Computed values

Formula & Space group & System & Functional & Result \\
\hline
CaPt3Si & I4mm & (100) surface, 6.0 Å film & HSE03 & electronic DOS in a window of about ±0.2 eV centered on the Fermi energy 0.263 states/eV per atom \\
orthorhombic GeIn$_2$Pd$_5$(100) & Pbam & 8.4 Å film & r²SCAN+SOC & electronic DOS in a window of about ±0.2 eV centered on the Fermi energy 0.370 states/eV per atom \\
tetragonal CCaNNi & P4/nmm & - & r²SCAN+rVV10 & electronic DOS in a window of about ±0.2 eV centered on the Fermi energy 0.282 states/eV per atom \\
Al$_2$NiPd$_6$ & - & (001)-oriented slab, about 12 Å thick ({110} on the underlying tetragonal axes) & r2SCAN meta-GGA & electronic DOS in a window of about ±0.2 eV centered on the Fermi energy 0.567 states/eV per atom \\
orthorhombic Au$_2$BiSn(001) & Pmmn & 7.8 Å film & r2SCAN meta-GGA & electronic DOS in a window of about ±0.2 eV centered on the Fermi energy 0.370 states/eV per atom \\
tetragonal Co$_4$Ge$_6$Hf(100) & I$\bar{4}$2m & 9.2 Å film & DFT (PBEsol) & electronic DOS in a window of about ±0.2 eV centered on the Fermi energy 0.692 states/eV per atom \\
tetragonal AgCu$_2$(110) & I4/mmm & 5.7 Å film & mBEEF & electronic DOS in a window of about ±0.2 eV centered on the Fermi energy 0.344 states/eV per atom \\
monoclinic Ag$_2$Au$_5$(001) & C2/c & 11.2 Å film & TM & electronic DOS in a window of about ±0.2 eV centered on the Fermi energy 0.289 states/eV per atom \\
L10 IrV(101) & - & 17.4 Å film & DFT (PBEsol) & electronic DOS in a window of about ±0.2 eV centered on the Fermi energy 0.696 states/eV per atom \\
orthorhombic CrGa$_2$Sb$_2$(010) & Ibam & 17.5 Å film & DFT-LDA & electronic DOS in a window of about ±0.2 eV centered on the Fermi energy 0.226 states/eV per atom; DOS spin polarization near E$_F$ 21.50 %; maximum local spin moment 2.024 μ_B \\
cubic HgTl(110) & Pm$\bar{3}$m & 8.0 Å film & SG4 & electronic DOS in a window of about ±0.2 eV centered on the Fermi energy 0.478 states/eV per atom \\
tetragonal Al$_2$Ni$_2$PtRu(110) & P4mm & 9.9 Å film & r²SCAN+rVV10 & electronic DOS in a window of about ±0.2 eV centered on the Fermi energy 0.818 states/eV per atom \\